Computed values

crystal & space group & system & functional & remark & result \\
\hline
4H-SiC(0001), with one OH on each top Si atom & - & ordered monolayer of the silanetriol C11H24O3Si (O-H* + R-Si(OH)3 → O-Si(OH)2R* + H2O, R = undec-10-enyl), grafting density 4.07 molecules/nm², 1 per simulation cell & rev-vdW-DF2 & on the hexagonally stacked one of this polytype's two terraces; the silanes aren't cross-linked & number of gauche bonds in the tails 0 per cell; mean number of bonds to the surface 1 per molecule; bond length from the molecule's Si to the surface's O 1.66 Å \\
non-crystalline In–Ga–Zn oxide with [In]:[Ga]:[Zn] = 1:2:1 & - & O atom (neighbours Ga at 1.83 Å (which has 5 O), Ga at 1.92 Å (5 O), In at 2.27 Å (6 O), In at 2.50 Å (6 O)), defect-free, melt-quenched sample 7, broadened by 1 eV, energy scale aligned to the experimental peak of ZnO & r²SCAN with half a core hole & such values missed their lab check; a learned potential made the glass & onset of the O K-edge absorption (where the cross-section reaches 0.25 Mb) 532.12 eV; centroid of the O K-edge absorption (over 528 to 548 eV) 539.12 eV; peak energy of the O K-edge absorption (1st of 4 peaks) 534.2 eV; peak energy of the O K-edge absorption (2nd of 4 peaks) 536.6 eV; peak energy of the O K-edge absorption (3rd of 4 peaks) 539.0 eV; peak energy of the O K-edge absorption (4th of 4 peaks) 541.2 eV \\
clean (100) surface of TiN & - & surface Ti atom (bonded to H and 5 N; 0.1 Å below the adsorbate-free surface's top heavy atom; one of 3 alike) beside the adsorbed product of the step SiH3* → SiH2* + H* (earlier: SiH3(NiPr2) dissociates at its bond to NiPr2), at a coverage of 0.86/nm² & r²SCAN+rVV10 & the product may have lower forms & bond length Ti-H 2.03 Å; shortest bond length Ti-N 2.04 Å; longest bond length Ti-N 2.19 Å \\
La$_{2}$O$_{3}$ (0001) (hexagonal, hydroxylated, 10.0 OH/nm²) & - & reaction O-Ta(NMe2)4* + H2O → O-Ta(NMe2)3(OH)* + HNMe2 (co-reactant's ligand exchange; following O-H* + Ta(NMe2)5 → O-Ta(NMe2)4* + HNMe2; the grafted Ta is bonded to one O of the surface), surface supercell of 1.20 nm² & transition-state theory on r²SCAN+rVV10 & this method missed its lab check on barriers; a higher saddle may lie on the way; the barrier may be largely the molecule's release from another site & log10 of the rate of crossing the barrier in s⁻¹ (from the gas at 1 Torr, per free site, 200 °C) 3.0; log10 of the rate of crossing the barrier in s⁻¹ (from the gas at 1 Torr, per free site, 300 °C) 2.8; log10 of the rate of crossing the barrier in s⁻¹ (from the gas at 1 Torr, per free site, 400 °C) 2.8; log10 of the rate constant of crossing the barrier in s⁻¹ (from the adsorbed state, 100 °C) 2.3; log10 of the rate constant of crossing the barrier in s⁻¹ (from the adsorbed state, 200 °C) 4.6; log10 of the rate constant of crossing the barrier in s⁻¹ (from the adsorbed state, 300 °C) 6.0 \\
N2H4 adsorbed on Mo(321) precovered with 5.4 I per nm² & - & 1.11 nm² cell & rev-vdW-DF2 & - & net Bader charge on the adsorbate 0.04 e; work function change on adsorption -0.17 eV; highest harmonic wavenumber of the adsorbate 3301 cm-1 \\
diamond(100)-(2×1), with one H on each dimer atom, after replacing 11.9 H per nm² by Cl & - & cell area 1.01 nm² & rev-vdW-DF2//r²SCAN+rVV10 & r2SCAN+rVV10 missed its lab check on level shifts & shift of the vacuum level from the unmodified surface (against the potential deep in the slab) 2.25 eV \\
Si diffusing along the Ir(111)/TiN(111) CSL interface (N termination) & - & 16:13 lattice match, 13.9° rotation, strains of 0.8% and 0.8% in TiN & RPBE & the same calculation in r2SCAN missed its lab check; an idealized interface & segregation energy from its most stable site in bulk Ir (negative if bound) -1.37 eV \\
hafnium(IV) silicate (HfSiO$_{4}$) & I4$_{1}$/amd & (V$_{\mathrm{O}}$–P$_{\mathrm{Si}}$) defect complex, in the q = +1 charge state & DFT (r2SCAN) & - & Bader charge of O (one atom 4.7 Å from the defect's centre) -1.46 e \\